Calculated properties

HSE03 predicts that monoclinic SrH2PbO2Br2 in Cm has an incompressibility of 26 GPa. MACE-MPA-0 (machine-learned potential) gives cubic LiPdP in F-43m an incompressibility of 82 GPa.